{"compound": "Bi diffusion in bulk fcc Cu", "method": "RPBE", "remark": "the same calculation in r2SCAN missed its lab check", "substitutional bismuth energy relative to the most stable bismuth state there [eV]": 0.00, "ΔE(Bi_Cu–V_Cu) vs. the lowest-energy Bi configuration there [eV]": 0.49}